Simulation summary

r²SCAN gives LiCaSb (Pnma, No. 62) a formation energy of -1.11 eV/atom.